First-principles data

Fr5IrO6 (space group C2/m)
functional: DFT (r2SCAN)
DOS(EF) (with SOC): 0.32 per eV per atom

thallium(0001) coating on potassium bromide (001)
functional: r²SCAN+rVV10
interlayer distance at the interface: 3.42 Å

Sr₃Ir₂Ge₄ (space group C2/m, no. 12)
functional: DFT (r2SCAN)
Vzz(Ir): -23.2 ×10²¹ V/m²
Ir-site field-gradient asymmetry parameter: 0.48
magnitude of CQ(Ir): 458 MHz
frequency of the uppermost Ir NQR line: 238 MHz

Mg₈IrGe₂ (space group C2/m, no. 12), Ir-193 Moessbauer spectrometry
functional: DFT (r2SCAN)
Ir quadrupole splitting: 2.32 mm/s
Vzz(Ir): 14.0 ×10²¹ V/m²
Ir-site field-gradient asymmetry parameter: 0.69